Simulation summary

[Co(C₃H₂O₄)(OH)(H₂O)₃]⁻ in aqueous solution, octahedral, quartet, ligand bound by 2 carboxyl O; ligand, in any protonation state: malonate by B3LYP-D4/C-PCM with no outer waters → shortest Co–O(carboxyl) bond length 2.048 Å, longest Co–O(carboxyl) bond length 2.057 Å, bond length R(Co–OH) 1.979 Å, shortest Co–O(water) distance 2.168 Å, longest Co–OH2 bond length 2.474 Å